1. gas-phase insertion pathway from MoOCl4 + SiCl2 to MoO(SiCl3)Cl3: ωB97M-V//ωB97X-D3(BJ) (remark: this method missed its lab check on transition metals' reaction enthalpies) reaction enthalpy at 298 K -198.2 kJ/mol, Gibbs energy of reaction at 100 °C and 1 bar -134.0 kJ/mol, Gibbs energy of reaction at 200 °C and 1 bar -116.0 kJ/mol, Gibbs energy of reaction at 300 °C and 1 bar -98.0 kJ/mol, Gibbs energy of reaction at 400 °C and 1 bar -80.1 kJ/mol
2. gas-phase addition of H2O to VOCl3 to form V(OH)2Cl3: r2SCAN-D4//ωB97X-D3(BJ) (remark: not checked against measurements) reaction enthalpy at 298 K 49.3 kJ/mol
3. gas-phase reaction OsCp2 + HF → OsCpF + CpH: ωB97M(2)//PBE0-D3(BJ) (remark: not checked against measurements) reaction enthalpy at 298 K 274.9 kJ/mol
4. ligand-exchange pathway from MoOCl3 + Si2H6 to MoH(O)Cl2 + SiH3SiH2Cl in the gas phase: PBE0-D3(BJ)//ωB97X-D3(BJ) (remark: not checked against measurements) reaction enthalpy at 298 K 4.6 kJ/mol
5. gas-phase reaction SiH3OC(CF3)(CHC(CF3)(O)) → SiHOC(CF3)(CHC(CF3)(O)) + H2: rev-vdW-DF2//PBE0-D3(BJ) (remark: not checked against measurements; a ground state's spin is unsure) reaction enthalpy at 298 K 91.2 kJ/mol
6. gas-phase reaction AlCp → Al + Cp: CCSD(T)//PBE0-D3(BJ) (remark: not checked against measurements) reaction enthalpy at 298 K 388.2 kJ/mol
7. gas-phase reaction RhH(PF3)4 → RhH(PF3)3 + PF3: r2SCAN-D4//PBE0-D3(BJ) (remark: not checked against measurements) reaction enthalpy at 298 K 142.4 kJ/mol
8. gas-phase reaction Hf(CH3O)3Cp + SiH3OH → Hf(OSiH3)(CH3O)2Cp + CH3OH, second reactant: a molecular model of a lone silanol, in its smallest model; surface modeled: silica: r2SCAN-D4//ωB97X-D3(BJ) (remark: not checked against measurements) reaction enthalpy at 298 K -23.4 kJ/mol